Simulation summary

Calculations on In6SbO12 in R-3 with r²SCAN yield a total spin magnetic moment with spin-orbit coupling of 1.00 μB per formula unit.
Calculations on Sc₆CuSn₂ in #189 with r²SCAN yield a total spin magnetic moment with spin-orbit coupling of 4.23 μB per formula unit.
With r²SCAN, we obtain for Cu₃SnBr₂F₆ in #12 a total spin magnetic moment with spin-orbit coupling of 0.99 μB per formula unit.
Calculations on CaScPu₂O₈ in #3 with r²SCAN+U yield a total spin magnetic moment with spin-orbit coupling of 4.78 μB per formula unit.
With r²SCAN, we obtain for Ba₂Sr₆Pt in #225 a total spin magnetic moment with spin-orbit coupling of 0.19 μB per formula unit.
With r²SCAN, we obtain for Rb₂ScPu₃O₁₂ in #5 a total spin magnetic moment with spin-orbit coupling of 4.73 μB per formula unit.
With r²SCAN, we obtain for Sr₂PtGa in #11 a total spin magnetic moment with spin-orbit coupling of 0.31 μB per formula unit.
With r²SCAN, we obtain for Pt₂O₃F₂ in #2 a total spin magnetic moment with spin-orbit coupling of 0.00 μB per formula unit.
With r²SCAN, we obtain for Y₈Ge₅Bi in #82 a total spin magnetic moment with spin-orbit coupling of 0.84 μB per formula unit.
With r²SCAN, we obtain for Y₆PaO₁₂ in #148 a total spin magnetic moment with spin-orbit coupling of 0.98 μB per formula unit.
Calculations on Ba₈PtN₂ in #12 with r²SCAN+rVV10 yield a total spin magnetic moment with spin-orbit coupling of 1.21 μB per formula unit.
With r²SCAN+rVV10, we obtain for Ta₄MoSe₉S in #160 a total spin magnetic moment with spin-orbit coupling of 2.37 μB per formula unit.